HfO2 (Pca21), interstitial Sn, in the lowest form on its migration path
functional: hybrid DFT (HSE06)
remark: a rival form or path lies close; not checked against measurements
algebraically smallest eigenvalue of Pij, the elastic dipole tensor, in the 0 charge state (positive if the crystal expands): 37.1 eV
P2 (q = 0), elastic dipole tensor eigenvalue with P1 ≤ P2 ≤ P3 (positive for expansion): 40.1 eV
elastic dipole tensor, max. principal value (q = 0, > 0 for expansion): 44.1 eV

zinc-blende ZnSe (F-43m), interstitial Mo
functional: DFT (r2SCAN)
remark: the spin is unsure; a lower state may be missing
Mo local moment for q = +1 (PAW sphere): 0.82 Bohr magnetons